First-principles data

* C13H21NO4S (C2): r2SCAN+rVV10 electron mass (along b) 1.4 m_e, electron mass (at 9° from the normal to the ab plane) 1.9 m_e, electron mass (at 9° from a) 2.5 m_e
* monoclinic K2LiPaS4 (P2/m, no. 10): r2SCAN+rVV10 electron mass (along b) 3.8 m_e
* Ba2PtO4 (I41/acd): r2SCAN electron mass (in the ab plane) 1.6 m_e, electron mass (along c) 9.4 m_e
* TbYSi2O7 (C2): r2SCAN electron mass (at 24° from c) 0.51 m_e, electron mass (at 2° from [101]) 0.56 m_e, electron mass (along b) 0.60 m_e